Formula, Symmetry, Functional, Density [g/cm³], Energy above competing phases [meV/atom], Cohesive energy [eV/atom]
GdPtSb, F-43m, r2SCAN+rVV10, 10.95, -141, 5.69